Simulation summary

[r2SCAN on an unrelaxed geometry taken from a crystal] gaseous Al2Ni(acac)4(OiPr)4, from the crystal with space group Ccce, 2 formula units per primitive cell: energy of the S = 0 state relative to the S = 1 state = 142 kJ/mol